Computed values

- Al$_4$Cu$_4$AuAg$_3$Mn$_4$ (space group P-43m, no. 215): PBEsol+DMFT calculated E$_g$ 0.00 eV
- HfNi2Ga (space group Fm-3m): PBEsol+DMFT long-time d-shell moment in the paramagnet (maximum over sites) 0.090 Bohr magnetons, max. instantaneous d moment 1.011 Bohr magnetons, quasiparticle mass enhancement 1.242